Formula & Symmetry & Method & net magnetic moment μ [μ_B/atom] \\
\hline
Sc₂SeTe₂ & #71 & r²SCAN & 0.0 \\